Computed values

MnGaGe (space group P4/nmm), mercury-for-gallium substitution, on 1 of 8 sublattice sites | DFT (r2SCAN) | density of states within about 0.4 eV of the Fermi level 0.416 states/eV per atom | spin polarisation near the Fermi level -24.57 % | net spin moment of the cell 27.12 μB | largest spin moment on one atom 3.607 μB